First-principles data

Crystal	Symmetry	System	Method	Theoretical VBM–CBM gap [eV]
TaNbC2	P4/mmm, #123	+2% biaxial (110) strain at constant perpendicular cell length	r2SCAN	0.00
TiSiN2O	Cc, #9	at the lattice parameters of GeSiN2O	HSEsol	4.00